Calculations on Ba2Al3GaO8 (P1, no. 1) with hybrid DFT (HSE06) yield an elastic Debye temperature of 414.5 K.